Relaxed structures from a DFT study of Sr on Zr's site next to Ti on Zr's site in ZrO2 (P21/c)

They can include metastable forms and reference structures, such as a clean host or a free molecule. Learned potentials proposed many of the starting structures, and made any amorphous part.

A periodic cell (O96SrTiZr46, charge -2), relaxed in HSE06:
144
Lattice="-4.2653 -10.3944 -5.2491 4.2653 -10.3944 5.2491 -11.1837 5.1972 5.2491" pbc="T T T"
Zr -3.361 -10.174 -3.723
O -4.955 -9.071 -2.703
O -4.509 -11.744 -2.467
O -4.48 -6.545 -2.502
O -7.766 -9.491 -1.856
O -2.607 -14.693 -1.84
O -2.606 -9.502 -1.84
O -2.652 -4.372 -1.807
Zr -6.059 -10.617 -1.527
Zr -6.05 -5.411 -1.524
Zr -3.825 -13.221 -1.099
Zr -8.956 -8.014 -1.106
Zr -3.825 -8.029 -1.09
O -2.139 -17.267 -0.752
O -7.259 -12.104 -0.808
O -2.135 -12.085 -0.787
O -12.397 -6.902 -0.797
O -7.251 -6.905 -0.794
O -2.105 -6.935 -0.792
O -0.203 -9.121 -0.188
O -5.39 -14.327 -0.124
O -0.243 -14.294 -0.133
O -10.524 -9.128 -0.136
O -5.422 -9.143 -0.114
O -0.231 -3.962 -0.109
O -10.496 -3.929 -0.132
O -5.408 -3.941 -0.106
O -0.101 -19.348 0.045
O -4.941 -11.667 0.134
O -10.069 -6.462 0.118
O -4.924 -6.47 0.115
O -3.051 -13.91 0.777
O -8.208 -8.683 0.79
O -3.12 -8.69 0.779
O -13.234 -3.551 0.779
O -8.198 -3.47 0.807
O -3.095 -3.527 0.869
Zr -1.297 -17.955 1.13
Zr -6.506 -12.783 1.098
Zr -1.36 -12.773 1.102
Zr -11.651 -7.583 1.081
Zr -6.494 -7.584 1.095
Zr -1.362 -7.621 1.114
Zr -11.619 -2.378 1.106
Zr -6.488 -2.361 1.093
Zr -1.354 -2.405 1.092
Zr -4.251 -15.367 1.534
Zr 0.908 -15.355 1.528
Zr -9.405 -10.177 1.528
Zr -4.267 -10.193 1.539
Zr 0.831 -10.145 1.464
Zr -9.393 -4.974 1.514
Zr -4.256 -5.002 1.547
Zr 0.912 -4.995 1.522
Zr -4.241 0.243 1.487
O -7.697 -11.283 1.831
O -12.831 -6.11 1.842
O -7.678 -6.075 1.808
O -7.703 -0.881 1.833
O -2.535 -0.861 1.802
O -2.547 -16.475 1.855
O -2.622 -11.368 1.857
O -2.529 -6.115 1.85
O -0.947 -9.245 2.259
O -0.689 -14.276 2.49
O -5.811 -14.248 2.501
O -5.842 -9.063 2.511
O -10.977 -9.046 2.501
O -10.946 -3.862 2.488
O -5.819 -3.865 2.505
O -0.665 -3.919 2.508
O -5.819 1.334 2.472
O -0.222 -11.749 2.735
O -5.366 -6.551 2.735
O -10.497 -6.528 2.735
O -5.364 -1.33 2.733
O -5.35 -16.932 2.754
O -10.498 -11.66 2.769
O -5.388 -11.726 2.759
O -0.207 -6.677 2.829
O -10.51 -1.327 2.761
O 1.272 -9.21 3.346
O -8.612 -14.696 3.422
O -3.492 -14.69 3.431
O -8.645 -9.495 3.41
O -3.524 -9.516 3.426
O -8.633 -4.305 3.41
O -3.5 -4.346 3.448
O -8.649 0.923 3.406
Zr -6.927 -15.81 3.722
Zr -12.075 -10.589 3.73
Zr -6.93 -10.595 3.732
Zr -1.75 -10.564 3.691
Zr -1.758 -5.462 3.732
Zr -12.086 -5.43 3.704
Zr -6.928 -5.417 3.716
Zr -12.097 -0.234 3.74
Zr -6.942 -0.206 3.704
Zr -9.839 -8.007 4.145
Zr -9.824 -2.813 4.142
Zr -4.69 -2.837 4.141
Zr -9.892 2.424 4.141
Zr -9.802 -13.196 4.16
Zr -4.673 -13.188 4.156
Zr 0.449 -13.228 4.174
Zr -4.704 -8.019 4.159
Ti 0.562 -7.91 4.286
O -8.114 -6.931 4.405
O -8.13 -1.68 4.449
O 2.127 -12.305 4.518
O -8.121 -12.074 4.47
O -2.973 -12.085 4.467
O -2.99 -6.913 4.461
O -6.265 -9.123 5.139
O -1.046 -9.053 5.068
O -6.266 -3.93 5.109
O -11.005 -6.454 5.335
O -5.809 -6.443 5.33
O -10.964 -11.592 5.368
O -5.793 -11.643 5.379
O -0.656 -11.627 5.365
O -0.648 -6.438 5.394
O -10.961 -1.281 5.396
O -5.799 -1.258 5.366
O -10.879 3.862 5.486
O -9.088 -8.704 6.029
O -3.927 -8.688 6.038
O 1.244 -8.658 6.012
O -9.068 -3.483 6.027
O -3.932 -3.487 6.031
O -9.064 1.659 6.029
Zr -2.212 -7.571 6.33
Zr -7.357 -2.364 6.344
Zr -7.4 -7.518 6.366
Zr -5.153 -10.144 6.791
Zr -5.141 -4.989 6.784
O -8.694 -6.109 6.921
O -8.58 -11.306 7.087
O -3.384 -6.064 7.065
O -8.568 -0.904 7.106
O -6.568 -3.725 7.703
O -6.753 -9.07 7.768
O -6.145 -6.586 7.892
Sr -7.931 -5.267 9.02

A periodic cell (O96SrTiZr46, charge -3, net moment 1 μB), relaxed in HSE06:
144
Lattice="-4.2653 -10.3944 -5.2491 4.2653 -10.3944 5.2491 -11.1837 5.1972 5.2491" pbc="T T T"
Zr -3.358 -10.173 -3.715
O -4.949 -9.076 -2.697
O -4.497 -11.734 -2.465
O -4.483 -6.548 -2.509
O -2.609 -14.68 -1.846
O -7.781 -9.515 -1.827
O -2.598 -9.498 -1.835
O -2.65 -4.38 -1.806
Zr -6.057 -10.616 -1.528
Zr -6.05 -5.415 -1.531
Zr -3.823 -13.22 -1.103
Zr -8.96 -8.018 -1.102
Zr -3.827 -8.028 -1.094
O -7.252 -12.115 -0.809
O -2.134 -12.08 -0.786
O -12.39 -6.908 -0.803
O -7.251 -6.914 -0.8
O -2.107 -6.93 -0.799
O -2.07 -17.237 -0.743
O -0.203 -9.121 -0.171
O -5.389 -14.329 -0.129
O -0.245 -14.301 -0.125
O -10.527 -9.133 -0.126
O -5.426 -9.14 -0.113
O -0.23 -3.971 -0.105
O -10.492 -3.932 -0.132
O -5.413 -3.944 -0.108
O -0.092 -19.356 0.05
O -4.942 -11.662 0.133
O -10.068 -6.462 0.119
O -4.929 -6.47 0.109
O -3.056 -13.904 0.78
O -8.213 -8.674 0.802
O -3.124 -8.684 0.779
O -13.227 -3.548 0.784
O -8.201 -3.463 0.812
O -3.098 -3.529 0.866
Zr -1.31 -17.955 1.103
Zr -6.502 -12.783 1.094
Zr -1.355 -12.77 1.102
Zr -11.656 -7.585 1.086
Zr -6.494 -7.585 1.093
Zr -1.357 -7.603 1.11
Zr -11.611 -2.379 1.103
Zr -6.483 -2.36 1.091
Zr -1.354 -2.401 1.092
Zr -4.253 -15.372 1.524
Zr 0.909 -15.36 1.527
Zr -9.408 -10.174 1.534
Zr -4.261 -10.189 1.537
Zr 0.852 -10.13 1.509
Zr -9.393 -4.976 1.515
Zr -4.265 -4.999 1.542
Zr 0.892 -5.01 1.531
Zr -4.244 0.246 1.492
O -2.617 -11.354 1.848
O -7.691 -11.278 1.823
O -12.822 -6.103 1.847
O -7.674 -6.067 1.798
O -2.57 -6.126 1.844
O -7.692 -0.868 1.823
O -2.533 -0.873 1.809
O -2.549 -16.466 1.853
O -0.961 -9.198 2.293
O -5.81 -14.25 2.498
O -0.688 -14.28 2.492
O -5.845 -9.062 2.508
O -10.961 -9.028 2.501
O -10.944 -3.859 2.494
O -5.826 -3.865 2.505
O -0.677 -3.889 2.508
O -5.824 1.339 2.502
O -0.238 -11.76 2.731
O -5.372 -6.552 2.734
O -0.224 -6.567 2.725
O -10.491 -6.518 2.741
O -10.498 -1.331 2.747
O -5.367 -1.337 2.737
O -5.346 -16.933 2.752
O -10.493 -11.659 2.766
O -5.384 -11.731 2.755
O 1.28 -9.352 3.339
O -8.611 -14.703 3.428
O -3.496 -14.695 3.434
O -8.646 -9.507 3.419
O -3.539 -9.528 3.436
O -8.635 -4.314 3.414
O -3.505 -4.346 3.444
O -8.651 0.91 3.414
Zr -6.925 -15.812 3.717
Zr -12.082 -10.604 3.741
Zr -6.926 -10.596 3.727
Zr -1.744 -10.557 3.7
Zr -1.751 -5.469 3.713
Zr -12.076 -5.428 3.718
Zr -6.929 -5.418 3.717
Zr -12.089 -0.234 3.731
Zr -6.936 -0.207 3.708
Zr -9.824 -2.814 4.145
Zr -4.688 -2.84 4.141
Zr -9.803 -13.191 4.165
Zr -4.668 -13.189 4.153
Zr 0.45 -13.228 4.173
Zr -9.843 -8.006 4.15
Zr -4.701 -8.017 4.158
Zr -9.885 2.416 4.15
Ti 0.529 -7.949 4.284
O -8.104 -6.946 4.39
O -8.118 -1.692 4.435
O 2.139 -12.322 4.507
O -8.103 -12.088 4.459
O -2.968 -12.089 4.463
O -2.987 -6.92 4.453
O -6.265 -9.128 5.136
O -1.139 -9.11 5.136
O -6.262 -3.933 5.109
O -11.002 -6.465 5.338
O -5.806 -6.442 5.327
O -10.907 -11.598 5.373
O -5.784 -11.643 5.373
O -0.641 -11.648 5.365
O -0.651 -6.439 5.387
O -10.95 -1.283 5.358
O -5.794 -1.257 5.367
O -10.871 3.857 5.492
O -9.085 -8.705 6.031
O -9.061 -3.471 6.023
O -3.931 -3.484 6.035
O -9.063 1.671 6.031
O -3.948 -8.666 6.053
O 1.241 -8.673 6.073
Zr -2.204 -7.583 6.326
Zr -7.355 -2.36 6.346
Zr -7.391 -7.524 6.361
Zr -5.148 -10.145 6.789
Zr -5.136 -4.992 6.786
O -8.669 -6.112 6.9
O -8.565 -11.302 7.08
O -3.377 -6.056 7.06
O -8.56 -0.889 7.087
O -6.559 -3.722 7.702
O -6.75 -9.074 7.77
O -6.127 -6.596 7.889
Sr -7.91 -5.279 9.017

A periodic cell (O96SrTiZr46, charge -2), relaxed in DD-r2SCAN (20.6% exact exchange):
144
Lattice="-4.2734 -10.3983 -5.2344 4.2734 -10.3983 5.2344 -11.1317 5.1992 5.2344" pbc="T T T"
Zr -3.366 -10.183 -3.711
O -4.956 -9.07 -2.689
O -4.495 -11.749 -2.466
O -4.468 -6.55 -2.501
O -2.622 -14.724 -1.811
O -7.766 -9.52 -1.829
O -2.622 -9.532 -1.811
O -2.673 -4.407 -1.774
Zr -6.043 -10.615 -1.523
Zr -6.034 -5.407 -1.518
Zr -3.817 -13.22 -1.095
Zr -8.933 -8.011 -1.102
Zr -3.816 -8.026 -1.087
O -2.121 -17.298 -0.77
O -7.218 -12.135 -0.83
O -2.111 -12.115 -0.805
O -2.08 -6.964 -0.812
O -12.346 -6.929 -0.813
O -7.212 -6.933 -0.813
O -0.209 -9.125 -0.179
O -5.38 -14.336 -0.116
O -0.247 -14.304 -0.124
O -10.498 -9.135 -0.128
O -5.41 -9.149 -0.106
O -0.234 -3.97 -0.097
O -10.472 -3.932 -0.125
O -5.396 -3.945 -0.099
O -0.106 -19.359 0.049
O -4.916 -11.669 0.128
O -10.03 -6.462 0.111
O -4.899 -6.469 0.11
O -3.054 -13.891 0.797
O -8.196 -8.66 0.811
O -3.122 -8.665 0.801
O -13.209 -3.526 0.801
O -8.187 -3.446 0.828
O -3.108 -3.485 0.897
Zr -1.288 -17.967 1.128
Zr -6.478 -12.792 1.095
Zr -1.346 -12.782 1.1
Zr -11.61 -7.591 1.079
Zr -6.466 -7.59 1.094
Zr -1.349 -7.627 1.109
Zr -11.576 -2.382 1.103
Zr -6.46 -2.367 1.091
Zr -1.342 -2.411 1.09
Zr -4.232 -15.378 1.53
Zr 0.911 -15.368 1.527
Zr -9.37 -10.184 1.524
Zr -4.248 -10.2 1.535
Zr 0.839 -10.149 1.465
Zr -9.359 -4.981 1.51
Zr -4.235 -5.006 1.542
Zr 0.914 -5.005 1.522
Zr -4.223 0.24 1.484
O -2.512 -16.454 1.829
O -7.646 -11.261 1.803
O -2.588 -11.348 1.833
O -12.768 -6.089 1.817
O -7.628 -6.052 1.782
O -2.489 -6.085 1.82
O -7.652 -0.856 1.807
O -2.494 -0.83 1.766
O -0.938 -9.236 2.267
O -5.789 -14.251 2.501
O -0.681 -14.275 2.492
O -5.82 -9.062 2.511
O -10.941 -9.047 2.502
O -10.91 -3.862 2.489
O -5.797 -3.863 2.506
O -0.659 -3.913 2.508
O -5.797 1.338 2.473
O -5.315 -16.94 2.739
O -0.199 -11.75 2.722
O -5.352 -11.733 2.745
O -5.33 -6.553 2.723
O -10.447 -6.533 2.722
O -10.459 -1.329 2.746
O -5.326 -1.331 2.718
O -10.448 -11.667 2.756
O -0.181 -6.677 2.813
O -8.59 -14.725 3.434
O -3.486 -14.721 3.445
O -8.623 -9.524 3.423
O -3.516 -9.544 3.44
O 1.268 -9.238 3.359
O -8.611 -4.332 3.423
O -8.624 0.899 3.417
O -3.492 -4.373 3.461
Zr -6.89 -15.811 3.712
Zr -12.022 -10.589 3.72
Zr -6.893 -10.594 3.723
Zr -1.729 -10.563 3.685
Zr -1.736 -5.457 3.722
Zr -12.032 -5.426 3.694
Zr -6.891 -5.414 3.709
Zr -12.045 -0.227 3.731
Zr -6.903 -0.201 3.694
Zr -9.761 -13.197 4.149
Zr -4.643 -13.188 4.144
Zr -9.793 -8.004 4.136
Zr -4.674 -8.016 4.148
Zr -9.779 -2.809 4.13
Zr -4.659 -2.832 4.129
Zr -9.846 2.428 4.133
Zr 0.465 -13.225 4.16
Ti 0.576 -7.907 4.273
O -8.058 -12.104 4.436
O -2.926 -12.116 4.435
O -8.052 -6.96 4.373
O -2.945 -6.939 4.426
O -8.068 -1.706 4.413
O 2.172 -12.353 4.472
O -6.233 -9.128 5.134
O -1.032 -9.058 5.063
O -6.233 -3.934 5.102
O -10.902 -11.599 5.348
O -0.622 -11.628 5.342
O -10.942 -6.454 5.317
O -5.762 -6.444 5.313
O -5.75 -1.257 5.345
O -5.744 -11.644 5.358
O -0.613 -6.441 5.369
O -10.898 -1.281 5.373
O -10.817 3.866 5.465
O -9.055 -8.681 6.038
O -3.907 -8.666 6.042
O 1.243 -8.632 6.017
O -9.033 -3.46 6.027
O -3.912 -3.463 6.035
O -9.027 1.68 6.034
Zr -2.177 -7.579 6.311
Zr -7.307 -2.371 6.327
Zr -7.349 -7.526 6.351
Zr -5.11 -10.152 6.773
Zr -5.1 -4.994 6.767
O -8.617 -6.081 6.879
O -8.507 -11.283 7.047
O -3.329 -6.042 7.025
O -8.498 -0.882 7.067
O -6.525 -3.725 7.688
O -6.708 -9.071 7.755
O -6.089 -6.591 7.87
Sr -7.877 -5.27 9.001

A periodic cell (O96SrTiZr46, charge -3, net moment 1 μB), relaxed in DD-r2SCAN (20.6% exact exchange):
144
Lattice="-4.2734 -10.3983 -5.2344 4.2734 -10.3983 5.2344 -11.1317 5.1992 5.2344" pbc="T T T"
Zr -3.364 -10.181 -3.703
O -4.952 -9.075 -2.683
O -4.486 -11.738 -2.464
O -4.473 -6.552 -2.507
O -2.626 -14.712 -1.816
O -7.783 -9.546 -1.798
O -2.616 -9.528 -1.804
O -2.673 -4.415 -1.773
Zr -6.043 -10.614 -1.523
Zr -6.036 -5.41 -1.525
Zr -3.817 -13.218 -1.098
Zr -8.938 -8.015 -1.098
Zr -3.82 -8.025 -1.09
O -2.048 -17.277 -0.769
O -7.213 -12.146 -0.831
O -2.11 -12.111 -0.806
O -2.082 -6.96 -0.821
O -12.339 -6.934 -0.819
O -7.212 -6.942 -0.82
O -0.21 -9.126 -0.162
O -5.381 -14.337 -0.12
O -0.25 -14.311 -0.116
O -10.502 -9.138 -0.117
O -5.415 -9.146 -0.105
O -0.233 -3.977 -0.094
O -10.469 -3.934 -0.124
O -5.403 -3.948 -0.101
O -0.097 -19.367 0.055
O -4.918 -11.664 0.127
O -10.029 -6.461 0.113
O -4.907 -6.468 0.104
O -3.063 -13.883 0.802
O -3.129 -8.658 0.801
O -8.203 -8.649 0.823
O -13.202 -3.522 0.807
O -8.192 -3.438 0.834
O -3.112 -3.486 0.894
Zr -1.306 -17.968 1.101
Zr -6.476 -12.792 1.093
Zr -1.344 -12.78 1.101
Zr -11.615 -7.592 1.086
Zr -6.468 -7.59 1.093
Zr -1.346 -7.607 1.106
Zr -11.569 -2.383 1.101
Zr -6.457 -2.365 1.09
Zr -1.344 -2.407 1.09
Zr -4.237 -15.384 1.521
Zr 0.911 -15.372 1.526
Zr -9.374 -10.181 1.531
Zr -4.243 -10.195 1.534
Zr 0.855 -10.138 1.511
Zr -9.36 -4.982 1.513
Zr -4.247 -5.002 1.538
Zr 0.896 -5.017 1.529
Zr -4.227 0.243 1.488
O -2.513 -16.443 1.825
O -7.641 -11.254 1.796
O -2.584 -11.333 1.822
O -12.76 -6.079 1.822
O -2.533 -6.092 1.812
O -7.625 -6.042 1.774
O -7.642 -0.843 1.798
O -2.496 -0.842 1.775
O -0.953 -9.187 2.299
O -5.791 -14.252 2.5
O -0.682 -14.282 2.495
O -5.823 -9.061 2.509
O -10.926 -9.029 2.503
O -10.909 -3.858 2.495
O -5.808 -3.862 2.507
O -0.672 -3.885 2.508
O -5.804 1.344 2.504
O -5.313 -16.941 2.738
O -0.219 -11.767 2.715
O -5.35 -11.737 2.742
O -5.337 -6.554 2.722
O -0.205 -6.571 2.716
O -10.441 -6.523 2.729
O -10.449 -1.333 2.735
O -5.331 -1.338 2.722
O -10.444 -11.666 2.752
O -8.591 -14.732 3.442
O -3.492 -14.727 3.449
O -3.531 -9.556 3.45
O -8.625 -9.535 3.434
O 1.253 -9.406 3.373
O -8.616 -4.342 3.431
O -8.628 0.886 3.427
O -3.5 -4.372 3.457
Zr -6.889 -15.812 3.709
Zr -12.03 -10.604 3.731
Zr -6.89 -10.595 3.72
Zr -1.722 -10.556 3.694
Zr -1.731 -5.463 3.704
Zr -12.024 -5.423 3.709
Zr -6.894 -5.415 3.71
Zr -12.039 -0.228 3.722
Zr -6.899 -0.201 3.7
Zr -4.64 -13.188 4.142
Zr -9.798 -8.003 4.142
Zr -4.672 -8.015 4.147
Zr -9.781 -2.81 4.136
Zr -4.658 -2.834 4.13
Zr -9.84 2.422 4.142
Zr -9.762 -13.191 4.155
Zr 0.465 -13.225 4.159
Ti 0.538 -7.95 4.269
O -8.042 -12.118 4.426
O -2.923 -12.119 4.43
O -8.043 -6.976 4.358
O -2.945 -6.945 4.42
O -8.057 -1.721 4.401
O 2.182 -12.368 4.461
O -6.235 -9.132 5.132
O -1.128 -9.116 5.13
O -6.231 -3.936 5.103
O -0.609 -11.649 5.343
O -10.941 -6.464 5.322
O -5.761 -6.442 5.31
O -10.889 -1.281 5.338
O -5.747 -1.255 5.346
O -10.848 -11.602 5.353
O -5.737 -11.643 5.353
O -0.62 -6.441 5.364
O -10.811 3.862 5.471
O -9.054 -8.68 6.041
O -3.913 -3.459 6.04
O -9.032 -3.444 6.036
O -9.028 1.695 6.039
O -3.93 -8.643 6.058
O 1.238 -8.646 6.082
Zr -2.172 -7.59 6.309
Zr -7.342 -7.532 6.347
Zr -7.306 -2.366 6.33
Zr -5.106 -10.153 6.772
Zr -5.097 -4.997 6.77
O -8.592 -6.08 6.857
O -8.493 -11.277 7.039
O -3.324 -6.034 7.022
O -8.488 -0.863 7.046
O -6.518 -3.722 7.689
O -6.706 -9.074 7.757
O -6.074 -6.6 7.867
Sr -7.856 -5.28 8.999

A periodic cell (O96SrTiZr46, charge -2), relaxed in r2SCAN:
144
Lattice="-4.2817 -10.4501 -5.2588 4.2817 -10.4501 5.2588 -11.1779 5.2251 5.2588" pbc="T T T"
Zr -3.375 -10.23 -3.731
O -4.974 -9.115 -2.703
O -4.504 -11.808 -2.478
O -4.477 -6.583 -2.511
O -2.63 -14.801 -1.814
O -7.792 -9.572 -1.832
O -2.63 -9.584 -1.814
O -2.681 -4.432 -1.778
Zr -6.061 -10.672 -1.528
Zr -6.052 -5.438 -1.523
Zr -3.831 -13.29 -1.102
Zr -8.966 -8.056 -1.109
Zr -3.83 -8.071 -1.094
O -2.126 -17.387 -0.778
O -7.242 -12.199 -0.839
O -2.116 -12.18 -0.815
O -12.388 -6.967 -0.821
O -7.236 -6.972 -0.822
O -2.086 -7.003 -0.821
O -0.214 -9.172 -0.179
O -5.403 -14.407 -0.117
O -0.252 -14.376 -0.125
O -10.539 -9.181 -0.129
O -5.433 -9.196 -0.108
O -10.513 -3.953 -0.126
O -5.418 -3.966 -0.1
O -0.238 -3.989 -0.099
O -0.111 -19.456 0.046
O -4.93 -11.726 0.129
O -10.062 -6.493 0.113
O -4.913 -6.501 0.111
O -3.068 -13.955 0.806
O -8.227 -8.699 0.82
O -3.135 -8.704 0.81
O -13.257 -3.539 0.811
O -8.217 -3.46 0.836
O -3.121 -3.498 0.907
Zr -1.293 -18.053 1.135
Zr -6.501 -12.851 1.102
Zr -1.35 -12.841 1.107
Zr -1.354 -7.66 1.117
Zr -11.65 -7.624 1.087
Zr -6.489 -7.623 1.101
Zr -11.617 -2.389 1.111
Zr -6.482 -2.374 1.098
Zr -1.347 -2.419 1.097
Zr -4.252 -15.45 1.535
Zr 0.911 -15.439 1.532
Zr -9.407 -10.231 1.529
Zr -4.267 -10.247 1.54
Zr 0.839 -10.196 1.469
Zr -9.396 -5.002 1.515
Zr -4.255 -5.026 1.547
Zr 0.913 -5.024 1.527
Zr -4.242 0.246 1.489
O -2.522 -16.531 1.831
O -2.597 -11.398 1.833
O -7.675 -11.314 1.806
O -12.814 -6.114 1.82
O -7.657 -6.079 1.786
O -2.501 -6.112 1.824
O -7.681 -0.857 1.81
O -2.505 -0.831 1.77
O -0.944 -9.275 2.285
O -5.817 -14.321 2.513
O -0.689 -14.345 2.503
O -10.986 -9.093 2.513
O -5.847 -9.107 2.522
O -10.955 -3.88 2.5
O -5.825 -3.882 2.516
O -0.668 -3.931 2.519
O -5.824 1.346 2.485
O -0.2 -11.808 2.735
O -10.484 -6.567 2.735
O -5.349 -6.587 2.736
O -5.345 -1.339 2.732
O -5.334 -17.025 2.753
O -5.371 -11.792 2.759
O -10.486 -11.727 2.769
O -0.182 -6.709 2.826
O -10.496 -1.336 2.76
O -8.658 -9.575 3.444
O 1.273 -9.296 3.377
O -8.646 -4.357 3.443
O -8.659 0.901 3.439
O -8.627 -14.803 3.456
O -3.503 -14.799 3.466
O -3.533 -9.595 3.46
O -3.51 -4.398 3.481
Zr -6.918 -15.894 3.731
Zr -6.919 -10.652 3.742
Zr -12.068 -10.646 3.74
Zr -1.736 -10.618 3.704
Zr -12.078 -5.458 3.713
Zr -1.746 -5.488 3.742
Zr -6.918 -5.445 3.727
Zr -6.93 -0.207 3.713
Zr -12.09 -0.233 3.75
Zr -4.683 -2.851 4.146
Zr -9.821 -2.827 4.147
Zr -9.889 2.436 4.15
Zr -9.802 -13.265 4.167
Zr -4.666 -13.258 4.162
Zr 0.46 -13.294 4.178
Zr -4.697 -8.061 4.165
Zr -9.835 -8.049 4.153
Ti 0.569 -7.951 4.287
O -2.941 -12.179 4.449
O -8.087 -6.997 4.388
O -2.961 -6.977 4.442
O -8.102 -1.718 4.429
O 2.175 -12.417 4.49
O -8.092 -12.168 4.452
O -1.047 -9.105 5.088
O -6.264 -3.955 5.125
O -6.266 -9.174 5.157
O -10.985 -6.487 5.343
O -5.785 -6.476 5.338
O -10.944 -11.656 5.374
O -5.767 -11.701 5.384
O -0.627 -11.685 5.368
O -0.622 -6.471 5.395
O -10.941 -1.286 5.4
O -5.774 -1.263 5.37
O -10.859 3.887 5.49
O -9.095 -8.721 6.07
O -3.929 -8.706 6.075
O 1.238 -8.671 6.053
O -9.073 -3.475 6.06
O -3.933 -3.477 6.067
O -9.067 1.692 6.069
Zr -2.191 -7.612 6.343
Zr -7.381 -7.56 6.38
Zr -7.34 -2.377 6.358
Zr -5.138 -10.198 6.803
Zr -5.128 -5.015 6.795
O -8.655 -6.11 6.907
O -8.546 -11.335 7.075
O -3.35 -6.069 7.054
O -8.538 -0.884 7.096
O -6.562 -3.745 7.723
O -6.746 -9.115 7.791
O -6.117 -6.624 7.908
Sr -7.91 -5.303 9.041

A periodic cell (O96SrTiZr46, charge -3, net moment 1 μB), relaxed in r2SCAN:
144
Lattice="-4.2817 -10.4501 -5.2588 4.2817 -10.4501 5.2588 -11.1779 5.2251 5.2588" pbc="T T T"
Zr -3.374 -10.227 -3.723
O -4.972 -9.119 -2.699
O -4.495 -11.797 -2.476
O -4.483 -6.586 -2.518
O -2.632 -14.786 -1.82
O -7.807 -9.595 -1.804
O -2.625 -9.579 -1.809
O -2.681 -4.439 -1.777
Zr -6.061 -10.67 -1.528
Zr -6.054 -5.441 -1.529
Zr -3.831 -13.289 -1.106
Zr -8.971 -8.06 -1.105
Zr -3.834 -8.069 -1.098
O -2.071 -17.363 -0.778
O -7.237 -12.208 -0.841
O -2.116 -12.175 -0.815
O -12.381 -6.972 -0.827
O -7.237 -6.98 -0.828
O -2.089 -6.998 -0.828
O -0.215 -9.173 -0.161
O -5.402 -14.41 -0.122
O -0.256 -14.383 -0.118
O -10.542 -9.185 -0.118
O -5.437 -9.192 -0.107
O -10.511 -3.955 -0.124
O -5.425 -3.968 -0.101
O -0.237 -3.997 -0.095
O -0.104 -19.462 0.05
O -4.932 -11.72 0.128
O -10.061 -6.493 0.116
O -4.92 -6.499 0.106
O -3.075 -13.946 0.811
O -8.232 -8.691 0.831
O -3.139 -8.698 0.809
O -13.253 -3.535 0.816
O -8.222 -3.453 0.842
O -3.124 -3.499 0.904
Zr -1.313 -18.052 1.107
Zr -6.498 -12.851 1.099
Zr -1.348 -12.84 1.107
Zr -11.656 -7.625 1.094
Zr -6.49 -7.624 1.099
Zr -1.349 -7.641 1.113
Zr -11.611 -2.39 1.109
Zr -6.48 -2.373 1.096
Zr -1.348 -2.414 1.097
Zr -4.256 -15.455 1.526
Zr 0.909 -15.444 1.531
Zr -9.411 -10.228 1.536
Zr -4.261 -10.241 1.538
Zr 0.855 -10.186 1.513
Zr -9.398 -5.003 1.518
Zr -4.264 -5.023 1.545
Zr 0.894 -5.037 1.535
Zr -4.247 0.247 1.493
O -2.523 -16.519 1.829
O -2.591 -11.381 1.824
O -7.671 -11.309 1.8
O -12.807 -6.105 1.825
O -7.655 -6.07 1.778
O -2.541 -6.122 1.819
O -7.672 -0.846 1.802
O -2.504 -0.839 1.775
O -0.955 -9.224 2.319
O -0.691 -14.35 2.506
O -5.818 -14.322 2.511
O -10.971 -9.075 2.514
O -5.85 -9.106 2.52
O -10.955 -3.877 2.507
O -5.834 -3.882 2.517
O -0.681 -3.903 2.519
O -5.833 1.35 2.515
O -0.218 -11.823 2.73
O -10.48 -6.557 2.744
O -5.356 -6.588 2.735
O -0.194 -6.602 2.731
O -10.487 -1.341 2.749
O -5.349 -1.346 2.735
O -5.332 -17.026 2.754
O -5.368 -11.796 2.755
O -10.481 -11.726 2.766
O 1.259 -9.453 3.396
O -8.663 0.887 3.448
O -8.629 -14.809 3.463
O -3.509 -14.803 3.471
O -8.659 -9.585 3.453
O -3.547 -9.606 3.469
O -8.651 -4.367 3.451
O -3.514 -4.398 3.478
Zr -6.917 -15.896 3.729
Zr -6.917 -10.652 3.738
Zr -1.73 -10.611 3.713
Zr -12.072 -5.455 3.728
Zr -1.735 -5.5 3.726
Zr -6.921 -5.447 3.729
Zr -12.085 -0.233 3.741
Zr -6.926 -0.208 3.719
Zr -12.079 -10.664 3.75
Zr -4.68 -2.855 4.146
Zr -9.804 -13.26 4.171
Zr -4.664 -13.259 4.16
Zr 0.46 -13.294 4.177
Zr -4.695 -8.06 4.165
Zr -9.841 -8.049 4.158
Zr -9.823 -2.828 4.153
Zr -9.882 2.429 4.159
Ti 0.531 -8.002 4.286
O -8.077 -12.181 4.443
O -2.939 -12.182 4.445
O -8.079 -7.011 4.376
O -2.962 -6.983 4.439
O -8.092 -1.733 4.418
O 2.185 -12.432 4.479
O -6.262 -3.958 5.126
O -6.268 -9.178 5.154
O -1.134 -9.156 5.151
O -10.982 -6.495 5.349
O -5.785 -6.475 5.336
O -10.896 -11.659 5.378
O -5.761 -11.7 5.379
O -0.617 -11.704 5.368
O -0.626 -6.473 5.394
O -10.932 -1.287 5.364
O -5.771 -1.261 5.371
O -10.853 3.883 5.496
O -9.095 -8.72 6.073
O -3.951 -8.687 6.09
O 1.224 -8.676 6.112
O -9.072 -3.46 6.069
O -3.934 -3.474 6.072
O -9.067 1.707 6.072
Zr -2.185 -7.623 6.343
Zr -7.374 -7.566 6.377
Zr -7.338 -2.372 6.361
Zr -5.135 -10.2 6.802
Zr -5.124 -5.018 6.797
O -8.632 -6.108 6.887
O -8.534 -11.331 7.068
O -3.346 -6.062 7.051
O -8.527 -0.865 7.075
O -6.556 -3.742 7.723
O -6.743 -9.119 7.792
O -6.102 -6.634 7.905
Sr -7.89 -5.313 9.039
